With HISS+SOC, we obtain for the (100) surface of In5PAs2Sb2 [Imm2] (8.8 Å thick film) a theoretical band gap of 1.64 eV. Calculations on Ca2SrFeO6 [I4/m] with DFT-HSE06 (remark: doubtful: the run may have ended in a false, metastable or unconverged electronic or spin state) yield a theoretical band gap of 0.00 eV.